Computed values

ZrTi2SiO8 (space group Cmmm) by PBEsol0 → calculated band gap E_g 4.20 eV